DFT results

Crystal, Space group, System, Method, Remark, ⁶³Cu quadrupole coupling constant C_Q [MHz]
alpha-quartz SiO2, P3221, "C on Si's site next to interstitial Cu, charge 0, spin 1/2, about C2 symmetry, nucleus: Cu with 2 O at 1.78 Å and 1 C at 1.91 Å, part of the defect and with the most spin", PBEsol on HSE06 geometries, not checked against measurements, -32.0